Computed values

RPBE predicts that Σ3 (112)[1-10] symmetric tilt grain-boundary diffusion of interstitial B in CsCl-type RhAl (remark: not checked against measurements) has a migration barrier (along [1-10]) of 1.29 eV, a migration barrier (along [11-1]) of 1.55 eV, a migration barrier in the easiest direction minus the bulk's of 0.70 eV and a migration barrier in the easiest direction minus the bulk's, plus the segregation energy of -1.29 eV.
r2SCAN meta-GGA predicts that Hf on In's site next to W on In's site in InGaZnO4 (P2/m) (with its cations ordered, on the In site with 6 O neighbours at a mean 2.19 Å and the In site with 6 O neighbours at a mean 2.19 Å, net spin 1 μB at charge +3 and 2 μB at charge +2, in a metastable form at charge +2) (remark: the pair isn't bound at some charges; such energies were too low in their lab check) has a vertical photoionization energy (electron release from charge +2) of 0.99 eV and a vertical emission energy if radiative (hole capture at charge +2) of 0.80 eV.
optB88-vdW//rev-vdW-DF2 predicts that HCOOH* → COOH* + H* on Ru(0001) precovered with 2.9 PF3/nm² (simulation cell of 1.02 nm² in the surface plane) (remark: the same calculation in rev-vdW-DF2 missed its lab check on clean surfaces' barriers; any barrier to entering the layer is left out) has an energy of the transition state relative to the gas-phase reactant of -0.54 eV.
r2SCAN with HSE06 band edges gives the Ru_Zr defect in zircon (ZrSiO4) (using elemental reference phases for the atomic chemical potentials) (remark: not checked against measurements) a formation energy with Fermi level in mid gap of 10.67 eV and a most stable charge with Fermi level in mid gap of -1 e.
collision-limit rate theory on CCSD(T)//ωB97X-D3(BJ) predicts that the metathesis reaction InH2Cl + BH3 → InH3 + BH2Cl in the gas phase (remark: not checked against measurements; no saddle was found, and the real rate may be far lower) has a log10 of an upper bound on the rate constant in cm³ molecule⁻¹ s⁻¹ (100 °C, high-pressure limit) of -13.6, a log10 of an upper bound on the rate constant in cm³ molecule⁻¹ s⁻¹ (200 °C, high-pressure limit) of -12.7, a log10 of an upper bound on the rate constant in cm³ molecule⁻¹ s⁻¹ (300 °C, high-pressure limit) of -12.1 and a log10 of an upper bound on the rate constant in cm³ molecule⁻¹ s⁻¹ (400 °C, high-pressure limit) of -11.6.
r2SCAN molecular dynamics predicts that one impact of a neutral 35 eV Ar atom on Si3N4 (amorphous, with F and NH, rearranged) (normal-incidence trajectory, lateral offset 1.77 Å from H (0.7 Å above top) and 1.30 Å from N (at top), T = 0 K, depths from the top host atom (positive into the slab)) (remark: one trajectory, not a mean; a learned potential made the glass) has a distance from the projectile to its nearest atom (at 30.6 fs) of 1.66 Å, a distance from the projectile to its nearest atom (at 45 fs) of 2.31 Å, a distance from the projectile to its nearest atom (at 78.8 fs) of 2.44 Å, a distance from the projectile to its nearest atom (at 118.1 fs) of 2.14 Å, a distance from the projectile to its nearest atom (at 170.9 fs) of 2.99 Å and a distance from the projectile to its nearest atom (at 205.9 fs) of 3.54 Å.
HSE06 (partly with r2SCAN force constants) + T-matrix and Boltzmann transport predicts that the Cl_O defect in alpha-Ga2O3 (R-3c) (charge state +1, free-carrier scattering neglected, defect concentration 1 × 10²⁰ cm⁻³) (remark: the same calculation in r2SCAN missed its lab check on dopants that give free carriers) has a mean phonon-defect scattering rate from the mass change alone (1.5 THz) of 0.018 ns⁻¹, a mean phonon-defect scattering rate from the mass change alone (2 THz) of 0.056 ns⁻¹, a mean phonon-defect scattering rate from the mass change alone (3 THz) of 0.28 ns⁻¹, a mean phonon-defect scattering rate from the mass change alone (4 THz) of 0.60 ns⁻¹, a mean phonon-defect scattering rate from the mass change alone (6 THz) of 0.88 ns⁻¹ and a mean phonon-defect scattering rate from the mass change alone (8 THz) of 12 ns⁻¹.
HSE06 hybrid DFT predicts that the N_O-Ga_Hf complex in HfZrO4 (Pc) (ordered alloy, lowest-energy configuration for each charge state) (remark: not checked against measurements) has a relaxation volume (charge -2, Fermi level at the valence band top) of 2.7 Å³, a relaxation volume (charge -2, Fermi level at the conduction band bottom) of -0.8 Å³, a slope of the formation energy with tensile biaxial strain in the (001) plane (charge -2, Fermi level at the valence band top) of -9 meV/% and a slope of the formation energy with tensile strain under uniaxial stress along [100] (charge -2, Fermi level at the valence band top) of 37 meV/%.
optB88-vdW//rev-vdW-DF2 gives Al(N(CH3)2)2Cp adsorbed on Al/Cu-terminated η2-CuAl(001) (axes b < c < a) (remark: the same calculation in rev-vdW-DF2 missed its lab check on binding energies; an adsorbate's ring lies on the surface, and has nearly left its metal) a harmonic free energy of adsorption at 10 Pa (200 °C) of -1.62 eV, a harmonic free energy of adsorption at 10 Pa (300 °C) of -1.25 eV and a harmonic free energy of adsorption at 10 Pa (400 °C) of -0.89 eV.
RPBE on rescaled r2SCAN geometries predicts that Br trapped at a vacancy of Al in OsAl (Pm-3m) (Br next to 8 Os and 6 Al, including the vacancy's formation, Br taken from HBr with release of H2, removed Al referred to the pure element) (remark: not checked against measurements) has a solution energy (without zero-point energy) of 5.90 eV and a solution energy (with zero-point energy from r2SCAN) of 5.90 eV.
G0W0@ωB97X-D3(BJ)//ωB97X-D3(BJ) predicts that gaseous GeH2(CF3) (name: dihydrido(trifluoromethyl)germanium) (remark: not checked against measurements) has a binding energy of occupied level 1 (counted from the highest, with levels of like energy grouped) of 9.5 eV, a binding energy of occupied level 2 (counted from the highest, with levels of like energy grouped) of 12.1 eV, a binding energy of occupied level 3 (counted from the highest, with levels of like energy grouped) of 12.4 eV, a binding energy of occupied level 4 (counted from the highest, with levels of like energy grouped) of 13.0 eV, a binding energy of occupied level 5 (counted from the highest, with levels of like energy grouped) of 13.4 eV and a binding energy of occupied level 6 (counted from the highest, with levels of like energy grouped) of 15.1 eV.
r2SCAN meta-GGA predicts that Ge (Fd-3m) with Ti on 0.781% of the Ge sites (3.4×10²⁰ cm⁻³) (periodic array of neutral dopants, at the undoped r2SCAN lattice, no spin-orbit coupling, conduction band edge taken at L) (remark: not checked against measurements) has a number of free carriers per dopant in the host's bands of 0.00.
optB88-vdW//rev-vdW-DF2 gives the reaction C5H6* → C5H5* + H* on the Cu(111) surface (remark: not checked against measurements) a reaction energy (each species adsorbed separately) of -0.33 eV.
LAK on r2SCAN geometries predicts that an O atom (bonded to 3 In and 1 Ga; 3.12 Å from the defect) at interstitial H (charge +1; as a hydroxyl; nearest metals Ga at 2.4 Å, Ga at 2.5 Å, In at 2.6 Å, In at 2.6 Å and In at 2.7 Å) in amorphous InGaO_x (In/Ga = 1/1) (remark: such values missed their lab check; a learned potential made the glass) has a quadrupole coupling C_Q of ¹⁷O of -2.92 MHz.
rev-vdW-DF2 gives the band of the antisymmetric C-H stretch of CH3 bonded to N (the higher in wavenumber of 2 such; 5 modes per cell) at the reacting site after the step Mg-O-H* + Hf(NMe2)4 → Mg-O-Hf(NMe2)3* + HNMe2 (earlier: MgCp2 binds at O-H and loses Cp as CpH, then H2O replaces the grafted group's Cp with OH, releasing CpH) on α-cristobalite SiO2(101) slab bearing 4.9 single silanols (≡Si-OH) per square nanometer of surface (lateral cell size 1.6 nm²) (remark: such values missed their lab check in r2SCAN+rVV10; the product may have lower forms) a harmonic wavenumber (intensity-weighted mean) of 2983 cm-1.
r2SCAN+rVV10 gives the reaction O-H* + SiMe(NMe2)3 → O-SiMe(NMe2)2* + HNMe2 (first ligand exchange) on α-Al2O3(0001) bearing 15.3 bridging OH per nm² (hydroxylated) (periodic cell with a 1.37 nm² cross section) (remark: charges from the smooth valence density) a Bader charge of the reacting O atom at the transition state of -1.61 e, a Bader charge of the reacting H atom at the transition state of 0.56 e, a Bader charge of the reacting Si atom at the transition state of 3.00 e and a Bader charge of the reacting N atom at the transition state of -1.39 e.
r2SCAN meta-GGA predicts that the Li_i-Al_Ge complex in diamond-cubic Ge (at the measured lattice, charge 0, C3v symmetry, local vibrational mode: the 4th highest of 4, shared by the defect's Al and Li) has a share of the mode's kinetic energy (on the defect's Li) of 0.58, a share of the mode's kinetic energy (on the defect's Al) of 0.14, a share of the mode's kinetic energy (on a Ge 2.40 Å from the defect's Al) of 0.11, a share of the mode's kinetic energy (on a Ge 2.55 Å from the defect's Li, the highest in share of 3 such) of 0.04, a share of the mode's kinetic energy (on a Ge 2.55 Å from the defect's Li, the 2nd highest in share of 3 such) of 0.03 and a share of the mode's kinetic energy (on a Ge 2.55 Å from the defect's Li, the 3rd highest in share of 3 such) of 0.03.
r2SCAN meta-GGA gives an O atom (bonded to 3 In; 2.78 Å from the defect) at an O vacancy holding one H (charge +1; as H on metal; the missing O was bonded to 4 In; nearest metals In at 2.1 Å, In at 2.3 Å, In at 2.5 Å, In at 2.6 Å and Ga at 3.3 Å) in amorphous oxide with a metal composition of In:Ga:Zn = 4:1:1 (remark: not checked against measurements; a learned potential made the glass; without the cell's charged background, about 0.2 eV higher per unit of positive charge; with the core hole its sign may differ) an initial-state O 1s binding-energy shift (relative to its element's mean in the defect-free film) of -0.26 eV and an initial-state O 1s binding-energy shift (relative to the same atom without the defect) of 0.43 eV.
r2SCAN+rVV10 predicts that Si dopant on the Hf site at the 180° (100) domain wall in orthorhombic Pca2_1 HfO2 (tetragonal pattern reversed, polar layers in register, charge 0, defect at (0, 0, 0) in the non-polar parent cell, one defect per 51 Å² of wall) has a shortest bond of Si (at its best place at the wall) of 1.65 Å, a Bader charge of Si (at its best place at the wall) of 3.28 e, a shortest bond of Si (in its preferred domain) of 1.67 Å and a Bader charge of Si (in its preferred domain) of 3.30 e.
r2SCAN+rVV10//rev-vdW-DF2 gives the reaction SiH3N(CH3)2* → N(CH3)2* + SiH3* on Si-terminated CoSi2(111) precovered with 1.8 PF3 per nm² (1.12 nm² cell) (remark: the same calculation in rev-vdW-DF2 missed its lab check on clean surfaces' barriers; a lower path may have been missed) an activation barrier from the adsorbed reactant of 0.36 eV.
HSE06 ΔSCF predicts that an N atom (bonded to 3 Si at 1.69 to 1.77 Å; 3.5 Å from the defect's centre; 0.7 Å into the amorphous Si3N4 from the interface) at an N vacancy (charge +1; 1.2 Å into the amorphous Si3N4 from the interface) in a stack of Si3N4 on Si(111) (remark: atoms' shifts narrowly missed their lab check; one small model of the interface; atoms move off their sites) has a core-level N 1s binding-energy shift (relative to the same atom without the defect) of 0.45 eV.
r2SCAN with a full core hole gives an O atom (neighbours Ga at 1.83 Å (which has 4 O), Zn at 2.00 Å (4 O), In at 2.11 Å (5 O); 2.72 Å from the defect) at an O vacancy (charge 0; the missing O was bonded to 2 In and 2 Zn; nearest metals Zn at 1.8 Å, In at 1.9 Å, Zn at 2.1 Å, In at 2.4 Å and Ga at 3.4 Å) in amorphous oxide with a metal composition of In:Ga:Zn = 4:2:3 (broadening = 1 eV, energy calibrated to expt. ZnO peak) (remark: such values missed their lab check; a learned potential made the glass) an onset of the O K-edge absorption (where the cross-section reaches 0.25 Mb) of 531.09 eV, a centroid of the O K-edge absorption (over 528 to 548 eV) of 538.88 eV, a peak energy of the O K-edge absorption (1st of 5 peaks) of 534.3 eV, a peak energy of the O K-edge absorption (2nd of 5 peaks) of 538.0 eV, a peak energy of the O K-edge absorption (3rd of 5 peaks) of 539.8 eV and a peak energy of the O K-edge absorption (4th of 5 peaks) of 542.5 eV.
r2SCAN meta-GGA predicts that a Ga atom (bonded to 4 O; 2.89 Å from the defect) at interstitial H (charge -1; as a hydroxyl; nearest metals Zn at 2.2 Å, Zn at 2.4 Å, Zn at 2.4 Å, Zn at 2.4 Å and Zn at 2.7 Å) in amorphous Ga-Zn oxide (Ga:Zn = 1:2) (remark: such values missed their lab check; a learned potential made the glass; metals trap two of the electrons, and in HSE06 such forms are almost never as stable as charge +1; includes a lasting rearrangement of the glass) has a quadrupole coupling C_Q of ⁷¹Ga of 15.6 MHz and a field-gradient asymmetry η of 0.65.
HSE06 on r2SCAN geometries predicts that a Ga atom (bonded to 4 O; 3.64 Å from the defect) at an O vacancy (charge +2; the missing O was bonded to 3 In; nearest metals In at 2.2 Å, In at 2.4 Å, In at 2.7 Å, Ga at 2.8 Å and Zn at 3.3 Å) in amorphous oxide with a metal composition of In:Ga:Zn = 2:3:1 (remark: such values missed their lab check; a learned potential made the glass) has a quadrupole coupling C_Q of ⁷¹Ga of -13.9 MHz.
r2SCAN meta-GGA gives an In atom (with a share of the trapped electrons; neighbours O at 2.14, 2.18 and 2.23 Å; nearest metal Ga at 2.65 Å; 2.83 Å from the defect) at interstitial H (charge -1; as a hydroxyl; nearest metals Zn at 2.6 Å, Zn at 2.6 Å, Zn at 2.6 Å, Ga at 2.7 Å and Zn at 2.7 Å) in amorphous oxide with a metal composition of In:Ga:Zn = 1:3:6 (remark: not checked against measurements; a learned potential made the glass; metals trap two of the electrons, and in HSE06 such forms are almost never as stable as charge +1; includes a lasting rearrangement of the glass; without the cell's charged background, about 0.2 eV higher per unit of positive charge; with the core hole its sign may differ) an initial-state In 1s binding-energy shift (relative to its element's mean in the defect-free film) of 0.44 eV and an initial-state In 1s binding-energy shift (relative to the same atom without the defect) of 0.26 eV.
rev-vdW-DF2 gives CH2CHCHCH2(ads) → CH2CHCHCH(ads) + H(ads) on the Rh(100) surface a C-H distance in the transition state (breaking bond) of 1.62 Å, a magnitude of the transition state's imaginary frequency (rigid slab) of 791 cm-1, a net Bader charge on the adsorbate in the transition state of -0.25 e and a zero-point correction to the forward barrier of -0.15 eV.
r2SCAN meta-GGA gives Al-site Ti at the commensurate RuAl(110)/TiN(111) heterointerface, N-terminated on the TiN side (one impurity atom per 1.64 nm², near-coincidence match of 13:21 surface cells, in-plane rotation 11.3°, misfit accommodated by straining TiN 1.7% and -1.2%) (remark: not checked against measurements; an idealized interface, with no sites tried inside the TiN; the host has moments that may be an artifact; may not be fully relaxed) a free-surface segregation energy from a substitutional site in bulk RuAl (negative if bound) (solute on the TiN fracture surface) of -0.29 eV.
r2SCAN meta-GGA predicts that O-vacancy defect near the interface between Al2O3 and In0.5Ga0.5As(110) (4.2 Å into the amorphous Al2O3 from interface 2, the lower (110) face of In0.5Ga0.5As against Al2O3, at a site bonded to 3 Al, Fermi level at the VBM of In0.5Ga0.5As, against O2 molecules) (remark: one site in one model; includes a wider rearrangement of the stack; a lower structure may be missing; not checked against measurements) has a formation energy (charge +2) of 5.81 eV.
rev-vdW-DF2 gives Mo((CH3)3CN)2Cl2(ads) → Mo(CH3C(CH2)(CH3)N)((CH3)3CN)Cl2(ads) + H(ads) on the Mo(110) surface precovered with 14.3 Al atoms per nm² (simulation cell of 1.75 nm² in the surface plane) (remark: this method missed its lab check on clean surfaces' barriers) an energy of the transition state relative to the gas-phase reactant of -1.61 eV.
transition-state theory on ωB97M-V//r2SCAN+rVV10 predicts that the ligand transfer F* + AlCl(CH3)2 → Cl* + AlF(CH3)2, which hands Cl to a top Zr atom (originally bonded to 6 F) on amorphous form of ZrF4 (lateral cell area of 1.39 nm²) (remark: r2SCAN+rVV10 missed its lab check on barriers; a higher saddle may lie on the way; a lower path may exist; one site of one small amorphous model; the products lie above the transition state) has a log10 of the rate constant of crossing the barrier in s⁻¹ (from the adsorbed state, 150 °C) of 7.5, a log10 of the rate constant of crossing the barrier in s⁻¹ (from the adsorbed state, 250 °C) of 8.7 and a log10 of the rate constant of crossing the barrier in s⁻¹ (from the adsorbed state, 350 °C) of 9.5.
r2SCAN+rVV10//rev-vdW-DF2 predicts that the dissociation of adsorbed Al(N(CH3)2)3Br into adsorbed Al(N(CH3)2)3 and adsorbed Br on Al-terminated D0₂₃-ZrAl3(110) (remark: the same calculation in rev-vdW-DF2 missed its lab check) has an activation barrier from the adsorbed reactant of 0.68 eV.
r2SCAN+rVV10 gives a shorted capacitor of polar (Pca21) ZrO2 (001) between W(110) electrodes (8 cation planes thick, bcc W strained to fit the film, abrupt single-domain model, polarization counted from cubic fluorite, with 1 O removed for each outermost cation at its top interface, polarized toward the top interface, planes counted from the interface that the polarization points away from) (remark: not checked against measurements) an out-of-plane polar cation-anion offset in cation plane 2 of 0.21 Å, an out-of-plane polar cation-anion offset in cation plane 3 of 0.22 Å, an out-of-plane polar cation-anion offset in cation plane 4 of 0.23 Å, an out-of-plane polar cation-anion offset in cation plane 5 of 0.23 Å, an out-of-plane polar cation-anion offset in cation plane 6 of 0.22 Å and an out-of-plane polar cation-anion offset in cation plane 7 of 0.21 Å.